Computed values

SCAN predicts that TaNb2Cr3N6 (space group No. 157) (remark: doubtful: it includes the strain energy of another functional's geometry) has a mixing energy relative to NbCrN2 and TaCrN2 in the P3m1 structure of -4.655 meV/atom.